Calculated properties

1. CsRbAgF6 (space group I-4m2): r2SCANh maximum on-site magnetic moment 0.39 μB, magnetization 0.00 T, energy by which FM order is favored over the best competing order -1 meV per magnetic atom
2. Pb2FeSbO6 (space group R3): r2SCAN meta-GGA maximum on-site magnetic moment 3.87 μB, magnetization 0.00 T, energy by which FM order is favored over the best competing order -54 meV per magnetic atom
3. CsCoFeO4 (space group P63): r2SCAN+U maximum on-site magnetic moment 3.55 μB, magnetization 0.00 T, energy by which FM order is favored over the best competing order -580 meV per magnetic atom
4. Mn4FeCoGe4 (space group Pmm2): r2SCAN meta-GGA maximum on-site magnetic moment 3.54 μB, magnetization 1.29 T, abs((N_↑ − N_↓)/(N_↑ + N_↓)) at EF 8 %, energy by which FM order is favored over the best competing order 9.2 meV per magnetic atom